{"compound": "Ce3Cu3Sb4", "space_group": "#220", "method": "r2SCAN+rVV10", "mass density [g/cm³]": 7.87, "ΔE vs. competing phases [meV/atom]": -15, "energy of cohesion [eV per atom]": 4.53}
{"compound": "BaAcScHfO6", "space_group": "#4", "method": "r2SCAN", "mass density [g/cm³]": 7.98, "ΔE vs. competing phases [meV/atom]": 5, "energy of cohesion [eV per atom]": 7.03}